Calculated properties

Sn-doped antipolar orthorhombic Pbca HfO2 with 12.5% of the cation sites occupied by Sn, fully relaxed, single Hf28Sn4O64 SQS | r2SCAN meta-GGA (remark: not checked against measurements) | shortest cell edge in the pseudocubic setting: 5.006 angstrom | intermediate axis length of the pseudocubic unit cell: 5.062 angstrom | largest pseudocubic lattice parameter: 5.224 angstrom